Calculated properties

Formula  Space group  System  Method  Remark  Result
TaCr₂InB₄  Pmmm, no. 47  -  PET-OMat-S (machine-learned potential)  without LO-TO splitting  highest Γ-point phonon frequency 820 cm-1
RbLiH₂Br₂Cl₂  C2, no. 5  uniaxial [010] strain of -1.2%  LDA  -  calculated minimum direct energy gap 4.352 eV
Nb₆Pt₇  R-3m, no. 166  -  HISS  -  atomic volume 16.3 Å3/atom
V₂N  P4₂/mnm, no. 136  -  r²SCAN  -  atomic volume 10.6 Å3/atom